Calculated properties

HISS run on ZrHfO₄ (Pc, monoclinic), Sb-on-Hf substitution, overall spin moment 0 μB when the defect charge is +1, 1 μB when it is 0 (remark: one charge is never the lowest (negative U); such barriers missed their lab check, and real ones can be far lower) finished: Marcus activation energy for electron capture by the defect in charge state +1 = 0.02 eV
DFT-HSE06 run on β-Ga2O3 (C2/m), Br on O's site, on the O site with 3 Ga neighbours at a mean 1.91 Å, net spin 1 μB at charge +2 and 0 μB at charge +1 (remark: one charge is never the lowest (negative U); the host also self-traps holes; from an extrapolated curve; such barriers missed their lab check, and real ones can be far lower) finished: non-radiative hole-capture barrier by Marcus theory, starting from charge state +1 = 0.19 eV
DD-r2SCAN run on 4H-SiC, Sc-on-Si substitution paired with a native C interstitial, Si(k) site, total magnetization 0 μ_B (q = +1) and 1 μ_B (q = 0) (remark: such barriers missed their lab check, and real ones can be far lower) finished: Marcus activation energy for electron capture by the defect in charge state +1 = 0.42 eV, non-radiative hole-capture barrier by Marcus theory, starting from charge state 0 = 0.31 eV
DFT-HSE06 run on zinc-blende GaAs (F4̄3m, cubic), Rh-on-Ga substitution, overall spin moment 0 μB when the defect charge is +2, 1 μB when it is +1 (remark: one charge would lose its carrier to a band; such barriers missed their lab check, and real ones can be far lower) finished: Marcus activation energy for electron capture by the defect in charge state +2 = 2.35 eV, height of the crossing point above the initial-state minimum in the configuration coordinate diagram, hole capture at q = +1 = 0.04 eV, non-radiative hole-capture barrier by Marcus theory, starting from charge state +1 = 0.04 eV
DD-r2SCAN run on α-Al₂O₃ (R3̄c, rhombohedral), C-on-Al substitution paired with an O-site vacancy, overall spin moment 1 μB when the defect charge is 0, 2 μB when it is -1 (remark: it has rearranged away from the named sites; one charge is never the lowest (negative U); the same atoms are lower as another defect; one vibration describes it poorly; other motions may carry the capture; the carrier moves to other atoms on the way, and a lower barrier may exist; such barriers missed their lab check, and real ones can be far lower) finished: Marcus activation energy for electron capture by the defect in charge state 0 = 0.24 eV